Calculated properties

compound & space group & method & incompressibility [GPa] \\
\hline
tetratitanium heptoxide (Ti$_4$O$_7$) & C2/m, no. 12 & DFT-r2SCAN & 184 \\